The (010) surface plane of Ag$_{2}$GeS$_{3}$ [Cmc2$_{1}$] (film thickness 10.6 Å) was studied in PET-MAD-S 1.6+D3(BJ) (machine-learned potential), where its specific surface energy equals 0.4 J/m^2.

The (111) surface plane of NiSi$_{2}$ [Fm$\bar{3}$m] (film thickness 9.3 Å) was studied in GGA-PBEsol, where its specific surface energy equals 1.2 J/m^2.

Within r²SCAN, the (001) surface of galena (PbS) [Fm-3m] (14.8 Å film) is found to have a specific surface energy of 0.2 J/m^2.

Within MACE-MPA-0 (machine-learned potential), the (100) surface plane of Mo$_{2}$W$_{5}$ [Fmmm] (film thickness 4.7 Å) is found to have a specific surface energy of 3.9 J/m^2.

Within MACE-MPA-0 (machine-learned potential), the (11-20) surface of Cd4HgTe5 [R3m] (6.9 Å film) is found to have a specific surface energy of 0.2 J/m^2.

Within LDA, the (10$\bar{1}$0) surface plane of GaCoHf [P$\bar{6}$2m] (film thickness 17.9 Å) (remark: doubtful: it includes the strain energy of another functional's geometry) is found to have a specific surface energy of 2.7 J/m^2.

Within MACE-MPA-0 (machine-learned potential), the (110) surface of TiCo [Pm-3m] (6.2 Å film) is found to have a specific surface energy of 1.9 J/m^2.

Within GGA-PBEsol, the (11$\bar{2}$0) surface plane of AlGaO$_{3}$ [R$\bar{3}$] (film thickness 7.4 Å) (remark: doubtful: it includes the strain energy of another functional's geometry) is found to have a specific surface energy of 1.9 J/m^2.

The (110) surface of B2 MgAg [Pm-3m] (13.9 Å film) was studied in PET-MAD-S 1.6 (machine-learned potential), where its specific surface energy equals 1.0 J/m^2.

Within PET-MAD-S 1.6+D3(BJ) (machine-learned potential), the (110) surface of Sc3Al2N5 [I4/mmm] (4.3 Å film) is found to have a specific surface energy of 1.6 J/m^2.

The (11$\bar{2}$0) surface plane of Nb$_{2}$CN [R$\bar{3}$m] (film thickness 6.3 Å) was studied in GGA-PBEsol, where its specific surface energy equals 2.9 J/m^2.

Within GGA-PBEsol, the (110) surface plane of α-Fe (film thickness 5.9 Å) is found to have a specific surface energy of 2.9 J/m^2. In experiments on Fe (bcc, Im-3m), the mean surface energy is 2.1 J/m².

Within GGA-PBEsol, the (110) surface of ZnO [F-43m] (8.1 Å film) is found to have a specific surface energy of 1.1 J/m^2.

The (100) surface plane of MoWNb [Fmm2] (film thickness 8.0 Å) was studied in LDA (remark: doubtful: it includes the strain energy of another functional's geometry), where its specific surface energy equals 3.8 J/m^2.

The (11$\bar{2}$0) surface plane of AlGaP$_{2}$ [P3m1] (film thickness 3.8 Å) was studied in GGA-PBEsol, where its specific surface energy equals 0.7 J/m^2.

Within r²SCAN, the (10$\bar{1}$0) surface plane of hexagonal BaCl$_{2}$ (film thickness 6.9 Å) is found to have a specific surface energy of 0.3 J/m^2.

Within GGA-PBEsol, the (010) surface plane of PdPtGeSi [Pmc2$_{1}$] (film thickness 18.3 Å) is found to have a specific surface energy of 1.7 J/m^2.

The (11$\bar{2}$0) surface plane of Ni$_{2}$La$_{2}$I [P$\bar{6}$m2] (film thickness 4.1 Å) was studied in r²SCAN (remark: doubtful: it includes the strain energy of another functional's geometry), where its specific surface energy equals 0.9 J/m^2.

The (0001) surface plane of hexagonal CrSi$_{2}$ (film thickness 8.5 Å) was studied in BLYP (remark: doubtful: it includes the strain energy of another functional's geometry), where its specific surface energy equals 1.2 J/m^2.

Within WC, the (110) surface plane of AlYSi [Cmcm] (film thickness 3.7 Å) (remark: doubtful: it includes the strain energy of another functional's geometry) is found to have a specific surface energy of 1.6 J/m^2.

The (010) surface plane of MoTi [Cmme] (film thickness 6.8 Å) was studied in LDA, where its specific surface energy equals 2.6 J/m^2.

Within SevenNet-0 (machine-learned potential), the (11$\bar{2}$0) surface plane of MnSb [P6$_{3}$/mmc] (film thickness 8.0 Å) is found to have a specific surface energy of 0.9 J/m^2.

The (010) surface plane of Zr$_{4}$HfN$_{5}$ [Immm] (film thickness 6.8 Å) was studied in GGA-PBEsol, where its specific surface energy equals 1.6 J/m^2.

Within GGA-PBEsol, the (100) surface plane of CoFe$_{4}$ [C2/m] (film thickness 6.9 Å) (remark: doubtful) is found to have a specific surface energy of 3.6 J/m^2.

The (110) surface plane of β-AlCo (film thickness 10.0 Å) was studied in LDA (VWN) (remark: doubtful: it includes the strain energy of another functional's geometry), where its specific surface energy equals 2.6 J/m^2.

Within GGA-PBE, the (11$\bar{2}$0) surface plane of GaInPSb [R3m] (film thickness 6.4 Å) is found to have a specific surface energy of 0.3 J/m^2.

The (001) surface of beta-FeB [Pnma] (8.0 Å film) was studied in GGA-PBEsol (remark: doubtful: it includes the strain energy of another functional's geometry), where its specific surface energy equals 3.6 J/m^2.

Within revPBE, the (0001) surface plane of C40 NbSi$_{2}$ (film thickness 10.9 Å) (remark: doubtful: it includes the strain energy of another functional's geometry) is found to have a specific surface energy of 2.1 J/m^2.

The (100) surface of ThPt2Si2 [P4/nmm] (6.4 Å film) was studied in r²SCAN+SOC (remark: doubtful: it includes the strain energy of another functional's geometry), where its specific surface energy equals 1.6 J/m^2.

Within CHGNet 0.3.0 (machine-learned potential), the (100) surface of Ni3IrGe2Si2 [I4mm] (11.6 Å film) is found to have a specific surface energy of 0.5 J/m^2.

The (110) surface plane of CuAu-type BiLi (film thickness 11.8 Å) was studied in rSCAN (remark: doubtful: it includes the strain energy of another functional's geometry), where its specific surface energy equals 0.3 J/m^2.

Within SevenNet-0 (machine-learned potential), the (001) surface plane of BiNaO$_{2}$ [P2$_{1}$/m] (film thickness 6.5 Å) (remark: doubtful: the cells may differ in a second way, such as a distortion that only some of them made, so their differences needn't come from the stated change) is found to have a specific surface energy of -0.2 J/m^2.